r²SCAN run on amorphous In-Zn oxide (In:Zn = 1:3), O atom (bonded to 4 Zn; 2.98 Å from the defect) at an O vacancy holding one H (charge +1; as H on metal; the missing O was bonded to 2 In and 2 Zn; nearest metals Zn at 1.9 Å, Zn at 2.2 Å, In at 2.4 Å, In at 2.4 Å and Zn at 3.1 Å) (remark: not checked against measurements; a learned potential made the glass; without the cell's charged background, about 0.2 eV higher per unit of positive charge; with the core hole its sign may differ) finished: initial-state O 1s binding-energy shift (relative to its element's mean in the defect-free film) = 0.24 eV, initial-state O 1s binding-energy shift (relative to the same atom without the defect) = 0.04 eV
r²SCAN run on amorphous multicomponent oxide with In, Ga and Zn cations in a mole ratio of 2:1:2, O atom (bonded to 1 In and 2 Ga; 2.60 Å from the defect) at an O vacancy with one H 2.9 Å away (charge -1; as H on metal; the missing O was bonded to 2 Ga and 1 Zn; the metals nearest to the vacant site are In at 2.1 Å, In at 2.1 Å, Zn at 2.2 Å, Zn at 3.3 Å and Ga at 3.4 Å) (remark: not checked against measurements; a learned potential made the glass; it may ionize in a larger cell; metals trap two of the electrons, and in HSE06 such forms are almost never as stable as charge +1; includes a lasting rearrangement of the glass; without the cell's charged background, about 0.2 eV higher per unit of positive charge; with the core hole its sign may differ) finished: initial-state O 1s binding-energy shift (relative to its element's mean in the defect-free film) = -0.04 eV, initial-state O 1s binding-energy shift (relative to the same atom without the defect) = -0.28 eV
r²SCAN run on amorphous In-Ga oxide (In:Ga = 3:1), O atom (bonded to 2 In and 1 Ga; 3.31 Å from the defect) at an O vacancy with one H 3.2 Å away (charge -1; as H on metal; the missing O was bonded to 4 In; the metals nearest to the vacant site are In at 1.8 Å, In at 1.8 Å, In at 2.4 Å, In at 3.8 Å and In at 3.8 Å) (remark: not checked against measurements; a learned potential made the glass; metals trap two of the electrons, and in HSE06 such forms are almost never as stable as charge +1; without the cell's charged background, about 0.2 eV higher per unit of positive charge; with the core hole its sign may differ) finished: initial-state O 1s binding-energy shift (relative to its element's mean in the defect-free film) = -0.33 eV, initial-state O 1s binding-energy shift (relative to the same atom without the defect) = -0.02 eV
r²SCAN run on amorphous In-Ga-Zn oxide (In:Ga:Zn = 1:3:2), O atom (bonded to 1 In and 2 Zn; 2.51 Å from the defect) at an O vacancy holding one H (charge -1; as H on metal; the missing O was bonded to 2 In, 1 Ga and 1 Zn; nearest metals Ga at 2.1 Å, In at 2.2 Å, Zn at 2.2 Å, In at 2.4 Å and Zn at 3.2 Å) (remark: not checked against measurements; a learned potential made the glass; it may ionize in a larger cell; metals trap two of the electrons, and in HSE06 such forms are almost never as stable as charge +1; without the cell's charged background, about 0.2 eV higher per unit of positive charge; with the core hole its sign may differ) finished: initial-state O 1s binding-energy shift (relative to its element's mean in the defect-free film) = -0.47 eV, initial-state O 1s binding-energy shift (relative to the same atom without the defect) = -0.23 eV
r²SCAN run on amorphous Ga-Zn oxide (Ga:Zn = 5:1), O atom (bonded to 3 Ga; 3.30 Å from the defect) at interstitial H (charge +1; as a hydroxyl; nearest metals Ga at 2.3 Å, Ga at 2.4 Å, Ga at 2.6 Å, Zn at 2.6 Å and Ga at 3.1 Å) (remark: not checked against measurements; a learned potential made the glass; without the cell's charged background, about 0.2 eV higher per unit of positive charge; with the core hole its sign may differ) finished: initial-state O 1s binding-energy shift (relative to its element's mean in the defect-free film) = 0.48 eV, initial-state O 1s binding-energy shift (relative to the same atom without the defect) = 0.03 eV
r²SCAN run on non-crystalline Ga-Zn oxide of metal composition Ga:Zn = 1:2, O atom (neighbours Ga at 1.86 Å (which has 4 O), Zn at 1.93 Å (4 O), Zn at 1.95 Å (4 O)), defect-free quenched configuration #4 (remark: not checked against measurements; a learned potential made the glass) finished: initial-state O 1s binding-energy shift (relative to its element's mean in the defect-free film) = -0.13 eV
r²SCAN run on amorphous multicomponent oxide with In, Ga and Zn cations in a mole ratio of 1:1:2, O atom (bonded to 2 In and 1 Ga; 3.67 Å from the defect) at interstitial H (charge -1; as a hydroxyl; nearest metals Zn at 2.5 Å, Zn at 2.5 Å, Zn at 2.7 Å, Ga at 2.8 Å and In at 3.1 Å) (remark: not checked against measurements; a learned potential made the glass; it may ionize in a larger cell; metals trap two of the electrons, and in HSE06 such forms are almost never as stable as charge +1; includes a lasting rearrangement of the glass; without the cell's charged background, about 0.2 eV higher per unit of positive charge; with the core hole its sign may differ) finished: initial-state O 1s binding-energy shift (relative to its element's mean in the defect-free film) = 0.02 eV, initial-state O 1s binding-energy shift (relative to the same atom without the defect) = 0.01 eV
r²SCAN run on amorphous Ga-Zn oxide (Ga:Zn = 2:1), O atom (bonded to 3 Ga; 2.45 Å from the defect) at an O vacancy holding one H (charge -1; as H on metal; the missing O was bonded to 3 Ga; nearest metals Ga at 1.5 Å, Ga at 1.7 Å, Ga at 2.1 Å, Zn at 3.6 Å and Ga at 3.6 Å) (remark: not checked against measurements; a learned potential made the glass; metals trap two of the electrons; without the cell's charged background, about 0.2 eV higher per unit of positive charge; with the core hole its sign may differ) finished: initial-state O 1s binding-energy shift (relative to its element's mean in the defect-free film) = 0.37 eV, initial-state O 1s binding-energy shift (relative to the same atom without the defect) = -0.33 eV
r²SCAN run on amorphous In-Ga-Zn oxide (In:Ga:Zn = 3:1:1), O atom (bonded to 1 In, 1 Ga and 2 Zn; 3.91 Å from the defect) at an O vacancy holding one H (charge -1; as H on metal; the missing O was bonded to 2 In and 1 Ga; nearest metals In at 2.0 Å, Ga at 2.2 Å, In at 2.3 Å, In at 3.4 Å and Ga at 3.6 Å) (remark: not checked against measurements; a learned potential made the glass; metals trap two of the electrons, and in HSE06 such forms are almost never as stable as charge +1; without the cell's charged background, about 0.2 eV higher per unit of positive charge; with the core hole its sign may differ) finished: initial-state O 1s binding-energy shift (relative to its element's mean in the defect-free film) = 0.28 eV, initial-state O 1s binding-energy shift (relative to the same atom without the defect) = 0.07 eV
r²SCAN run on non-crystalline In-Ga oxide of metal composition In:Ga = 2:1, O atom (bonded to 3 In; 3.31 Å from the defect) at an O vacancy (charge 0; the missing O was bonded to 1 In and 2 Ga; nearest metals Ga at 1.5 Å, In at 2.1 Å, Ga at 2.1 Å, In at 3.0 Å and In at 3.5 Å) (remark: not checked against measurements; a learned potential made the glass; with the core hole its sign may differ) finished: initial-state O 1s binding-energy shift (relative to its element's mean in the defect-free film) = 0.15 eV, initial-state O 1s binding-energy shift (relative to the same atom without the defect) = 0.06 eV
r²SCAN run on non-crystalline Ga-Zn oxide of metal composition Ga:Zn = 1:1, O atom (neighbours Ga at 1.81 Å (which has 4 O), Zn at 1.91 Å (4 O), Zn at 1.96 Å (4 O); 2.28 Å from the defect) at an O vacancy (charge +2; the missing O was bonded to 2 Ga and 1 Zn; nearest metals Ga at 2.0 Å, Ga at 2.1 Å, Zn at 2.1 Å, Ga at 2.2 Å and Ga at 3.2 Å) (remark: not checked against measurements; a learned potential made the glass; includes a lasting rearrangement of the glass; without the cell's charged background, about 0.2 eV higher per unit of positive charge; with the core hole its sign may differ) finished: initial-state O 1s binding-energy shift (relative to its element's mean in the defect-free film) = -0.31 eV, initial-state O 1s binding-energy shift (relative to the same atom without the defect) = -0.97 eV
r²SCAN run on amorphous multicomponent oxide with In, Ga and Zn cations in a mole ratio of 3:2:1, O atom (bonded to 1 In and 2 Ga; 3.32 Å from the defect) at interstitial H (charge +1; as a hydroxyl; nearest metals Ga at 2.3 Å, Zn at 2.5 Å, Ga at 2.7 Å, In at 2.7 Å and Ga at 3.0 Å) (remark: not checked against measurements; a learned potential made the glass; without the cell's charged background, about 0.2 eV higher per unit of positive charge; with the core hole its sign may differ) finished: initial-state O 1s binding-energy shift (relative to its element's mean in the defect-free film) = 0.52 eV, initial-state O 1s binding-energy shift (relative to the same atom without the defect) = 0.01 eV